DFT results

We ran HSE06 on the point defect Rh_Ga in wurtzite GaN (charge +1, spin 1/2, about C1 symmetry, nucleus: Ga with 4 N at 1.94 to 1.99 Å, 3.24 Å from the atom with the most spin) (remark: the isotropic part lacks core polarization) and found that its Fermi contact term for ⁶⁹Ga is 25.7 MHz and its Ga-69 dipolar hyperfine constant A_dip (A∥ = A_iso + 2A_dip) is 2.42 MHz.